1. single F-for-O substitution in a low-density model of amorphous InGaZnO4 at 4.75 g/cm³, at an O site originally bonded to In at 2.11 Å, In at 2.14 Å, In at 2.26 Å: DFT-HSE06 (remark: a learned potential made the glass; not checked against measurements; one site in one model) Fermi level, counted upwards from the conduction band minimum, at which the ion takes two electrons and parts into a neutral O vacancy and a distant ion (charge +1) 0.25 eV